Simulation summary

Q: What does HSE06 give for a V(Al)^0 center (site 1 of 2) in InAl2BP4 (P3m1) (periodic cell with 32 atoms)?
A: The calculated maximum gap around the Fermi energy is 0.289 eV and the calculated occupied-unoccupied gap is 0.000 eV.

Task: estimate the PBE result for the (001) surface of Ta2MoSi6 (C222) (19.6 Å film).
Answer: calculated E_gap 0.0 eV

Q: What does PBE give for a V(O)^0 center (4-fold site) in KLiTi4O8 (F-43m) (periodic cell with 28 atoms)?
A: The density of states within about 0.4 eV of the Fermi energy is 0.454 states/eV per atom.

Q: What does HSE06@PBE give for a (110)-cut slab of BaS (around 11 angstroms thick, outermost barium swapped out for lead)?
A: The calculated E_gap is 1.3 eV.